Calculated properties

gaseous Zn(OH)(hfac), name: (hexafluoroacetylacetonato)(hydroxo)zinc
functional: G0W0@ωB97X-D3(BJ)//ωB97X-D3(BJ)
remark: not checked against measurements
binding energy of occupied level 26 (counted from the highest, with levels of like energy grouped): 24.3 eV
binding energy of occupied level 27 (counted from the highest, with levels of like energy grouped): 25.2 eV
binding energy of occupied level 28 (counted from the highest, with levels of like energy grouped): 26.2 eV
binding energy of occupied level 29 (counted from the highest, with levels of like energy grouped): 29.7 eV
binding energy of occupied level 30 (counted from the highest, with levels of like energy grouped): 33.4 eV
binding energy of occupied level 31 (counted from the highest, with levels of like energy grouped): 38.7 eV